First-principles data

α-B (R-3m) by DFT-PBE → modulus of rigidity (G) 200.5 GPa, Young modulus 457 GPa [measured: B (rhombohedral, R-3m): Young's modulus 400 GPa; B (β-rhombohedral (R-105), R-3m): shear modulus 203 GPa (sound velocity)]
CoScTe (F4̄3m) by r2SCAN+rVV10 → modulus of rigidity (G) 76 GPa, Young modulus 190 GPa